Formula  Symmetry  System  Theory  Remark  Emission width at 0 K (electron capture at charge -1) [eV]  Emission width at 0 K (hole capture at charge -2) [eV]
BN  F-43m  B on N's site, net spin 1 μB at charge -1 and 0 μB at charge -2  DD-r2SCAN  such values missed their lab check  0.77  0.74